1. TaTiBaTlO6 (space group R3m): r²SCANh volume per atom 13.2 Å^3/atom